1. Sn3SiO8 [Cmmm], +1% biaxial strain in the (100) plane: rigid-ion Morse (force field) volume 11.1 Å³/atom
2. HfCo6Ge6 [P6/mmm]: r²SCAN (remark: doubtful: it includes the strain energy of another functional's geometry) formation energy -0.20 eV/atom